First-principles data

Formula & Symmetry & Theory & Reflectance (450 nm) [%] & Reflectance (550 nm) [%] & Reflectance (633 nm) [%] & Reflectance (650 nm) [%] \\
\hline
ScRuCuZn & Pmmm & r2SCAN & 54 & 57 & 60 & 59 \\